DFT results

## Ag2ZnCl4 (space group Fd-3m)
r²SCAN results
density: 4.37 g/cm³
energy above competing phases: 10 meV/atom
cohesive energy: 2.70 eV/atom

## C₉GeSi₈ (space group P3m1, trigonal)
HSE06+D3 results
density: 3.66 g/cm³

## Eu₂O₃Pr (space group P3̄m1, trigonal)
r²SCAN results
density: 8.49 g/cm³
energy above competing phases: 10 meV/atom
states at Fermi level: 0.31 per eV per atom

## Ba2AgBi (space group Fm-3m)
r2SCAN+rVV10 results
density: 6.74 g/cm³
energy above competing phases: 48 meV/atom
cohesive energy: 3.32 eV/atom

## BaIrMg (space group P4/nmm, tetragonal)
r2SCAN+rVV10 results
density: 7.91 g/cm³
cohesive energy: 4.10 eV/atom
states at Fermi level: 0.52 per eV per atom

## AlGa₃O₈Zn₂ (space group R3̄m, rhombohedral)
r²SCAN results
density: 5.79 g/cm³
energy above competing phases: 6 meV/atom
cohesive energy: 4.90 eV/atom

## indium monosulfide (space group Cm, monoclinic)
r2SCAN+rVV10 results
density: 4.65 g/cm³
energy above competing phases: 36 meV/atom
cohesive energy: 3.52 eV/atom
lab value: InS (Pnnm): density 5.18 g/cm³

## defect chalcopyrite manganese thiogallate
r²SCAN results
density: 3.50 g/cm³
energy above competing phases: -17 meV/atom
cohesive energy: 3.88 eV/atom
lab value: MnGa2S4 (α, C2/c): density 3.6 g/cm³ (X-ray density)

## Ni₁₃Ru₂Y₃ (space group Cmmm, orthorhombic)
r²SCAN results
density: 8.23 g/cm³
energy above competing phases: 38 meV/atom
cohesive energy: 4.98 eV/atom
states at Fermi level: 0.82 per eV per atom

## BiGd₁₇O₂₇ (space group P3, trigonal)
r²SCAN results
density: 7.93 g/cm³
energy above competing phases: 72 meV/atom
cohesive energy: 6.79 eV/atom

## Bi2OF4 (space group Cmcm)
r2SCAN+rVV10 results
density: 8.28 g/cm³
energy above competing phases: 81 meV/atom
cohesive energy: 3.96 eV/atom

## Os₂Re₂YZr (space group Cmc2₁, orthorhombic)
r²SCAN results
density: 14.65 g/cm³
cohesive energy: 7.22 eV/atom
states at Fermi level: 0.634 per eV per atom

## CuIn₂Pt₂SbZr₃ (space group Amm2, orthorhombic)
r²SCAN results
density: 10.23 g/cm³
energy above competing phases: 157 meV/atom
cohesive energy: 5.10 eV/atom
states at Fermi level: 0.47 per eV per atom

## BaS₄Th (space group P2₁, monoclinic)
rev-vdW-DF2 results
density: 5.67 g/cm³
energy above competing phases: 14 meV/atom

## NiPtV (space group Cmcm, orthorhombic)
r²SCAN results
density: 12.99 g/cm³
energy above competing phases: 89 meV/atom
cohesive energy: 5.39 eV/atom
states at Fermi level: 0.64 per eV per atom

## Rb₂SSc₂Te₃ (space group R3m, rhombohedral)
r2SCAN+rVV10 results
density: 4.53 g/cm³
energy above competing phases: 35 meV/atom
cohesive energy: 4.16 eV/atom

## AgGaSi3H2Cl3 (space group C2/m)
r²SCAN results
density: 3.00 g/cm³
energy above competing phases: 72 meV/atom
cohesive energy: 3.30 eV/atom

## CuNiTe₂Zr (space group P3m1, trigonal)
r2SCAN+rVV10 results
density: 7.30 g/cm³
energy above competing phases: 171 meV/atom
cohesive energy: 4.48 eV/atom
states at Fermi level: 0.55 per eV per atom

## AuLaSn (space group F4̄3m, cubic)
r²SCAN results
density: 8.93 g/cm³
energy above competing phases: -77 meV/atom
cohesive energy: 4.49 eV/atom

## Cs₂N₂O₂Sc₃ (space group P3̄m1, trigonal)
r2SCAN+rVV10 results
density: 2.74 g/cm³
energy above competing phases: 51 meV/atom
cohesive energy: 5.55 eV/atom
states at Fermi level: 0.20 per eV per atom

## Ca₃IrNaO₆ (space group R3̄c, rhombohedral)
r²SCAN results
density: 5.23 g/cm³
energy above competing phases: -3 meV/atom
cohesive energy: 5.21 eV/atom

## Ir₂O₆Re (space group P4₂/mnm, tetragonal)
r²SCAN results
density: 11.40 g/cm³
energy above competing phases: 79 meV/atom
states at Fermi level: 0.07 per eV per atom

## Ba₃O₁₉V₆ (space group P1, triclinic)
r²SCAN results
density: 3.95 g/cm³
energy above competing phases: 39 meV/atom
cohesive energy: 5.85 eV/atom

## AgCs₂F₃H₂I₂ (space group C2, monoclinic)
r2SCAN+rVV10 results
density: 4.54 g/cm³
energy above competing phases: 18 meV/atom
cohesive energy: 3.24 eV/atom

## BiKTe₂ (space group R3̄m, rhombohedral)
r2SCAN+rVV10 results
density: 5.75 g/cm³
energy above competing phases: -60 meV/atom
cohesive energy: 2.85 eV/atom

## SSe₄Zn₅ (space group R3m, rhombohedral)
r²SCAN results
density: 5.07 g/cm³
energy above competing phases: 8 meV/atom
cohesive energy: 2.91 eV/atom

## As₃Ga₄N (space group P4̄3m, cubic)
r²SCAN results
density: 5.54 g/cm³
energy above competing phases: 221 meV/atom
cohesive energy: 3.38 eV/atom
states at Fermi level: 0.05 per eV per atom

## Al₃La₄O₁₀ (space group I4/mmm, tetragonal)
r²SCAN results
density: 6.68 g/cm³
energy above competing phases: 45 meV/atom
cohesive energy: 6.75 eV/atom
states at Fermi level: 0.14 per eV per atom

## BrF₃₂K₁₅N₁₆O₁₆ (space group P1, triclinic)
r2SCANh results
density: 2.28 g/cm³

## CuInMg₂S₄ (space group I4̄2m, tetragonal)
r²SCAN results
density: 3.36 g/cm³
energy above competing phases: 28 meV/atom
cohesive energy: 3.82 eV/atom

## NaMgB13C (space group Ima2)
r2SCAN+rVV10 results
density: 2.65 g/cm³
energy above competing phases: -17 meV/atom
cohesive energy: 5.97 eV/atom

## O₄Pb₂Th (space group P4₂/mbc, tetragonal)
r2SCAN+U results
density: 7.68 g/cm³
energy above competing phases: 180 meV/atom